crystal & space group & case & measured & theory & calculated band gap [eV] \\
\hline
Pd4InSn2Sb & I4/mmm & constrained to the Au4InSn2Sb lattice & - & HSE06 & 0.00 \\
LiAgC2 & P-6m2 & under biaxial strain of -1.5% in the (0001) plane & - & r²SCAN & 1.36 \\
CuBSSe & Cc & at a pressure of 16 GPa & - & r²SCAN & 1.37 \\
NpAlGa & P6_3/mmc & - & - & LDA & 0.00 \\
Na2HgMnCl6 & R3 & - & - & HSE06 & 2.59 \\
yttrium monosulphide & Fm-3m & constrained to the LaS lattice & unstrained YS (Fm-3m): band gap = 0 eV (a metal, no gap) & r2SCAN+SOC & 0.00 \\
Ca2CoNi3 & C2/m & uniaxially strained by +3.6% along [010], zero transverse strain & - & HSE12 & 0.00 \\
Pt3Ag5 & Cmmm & - & - & GGA-PBEsol & 0.00 \\
Cu2SiS2Te & Imm2 & - & - & GGA-PBEsol & 0.57 \\
RuCo2NiAl4 & P4/mmm & - & - & HSE06 & 0.00 \\
NiCu5 & R32 & - & - & HSE06 & 0.00 \\
BaMgF2 & R-3m & - & - & MS2 & 0.00 \\